Computed values

CaIrSn2 [Cmcm]
functional: DFT (r2SCAN)
volume-specific absorption cross-section σ_abs/V of a small sphere in H₂O (400–700 nm): 15 μm²/μm³
volume-specific absorption cross-section σ_abs/V of a small sphere in H₂O (700–1350 nm): 7.2 μm²/μm³

Li2Nb2S3Se [P3m1, #156]
functional: DFT (r2SCAN)
formation energy relative to the convex hull: 7 meV/atom
E_coh: 4.86 eV per atom
density ρ: 4.73 g/cm3

KCuPO4 [Pbca]
functional: r²SCAN+U
mean K Bader volume: 20.8 Å^3
mean Cu Bader volume: 11.2 Å^3
mean P Bader volume: 2.9 Å^3
mean O Bader volume: 16.1 Å^3

GaNb2Te4 [P21/c, #14]
functional: r²SCAN+rVV10
density of states at the Fermi level: 0.41 per eV per atom

S8SnTl3Y3 [R-3m, #166]
functional: r²SCAN+rVV10 shifted to the HSE06 gap
calculated absorption onset energy minus bandgap: 1.03 eV
direct absorption onset at α = 10 μm⁻¹: 3.52 eV
α_direct at λ = 589 nm: 0.76 per μm
ideal PCE at 0.5 μm absorber thickness (direct transitions only): 5.9 %

Na5CoO2S [P4/mmm]
functional: DFT (r2SCAN)
total magnetic moment per atom: 0.0 μB per atom

C9La7Os4 [C2/m, #12], recoil-free γ-ray resonance absorption by osmium-189
functional: DFT (r2SCAN)
average isomer shift relative to a ¹⁸⁹Ir source: -1.18 mm/s

Sr2Pd21As6 [Fm-3m]
functional: DFT (r2SCAN)
closest Pd–As contact distance: 2.42 Å
Pd–Pd nearest-neighbor distance: 2.69 Å
closest Sr–Pd contact distance: 2.95 Å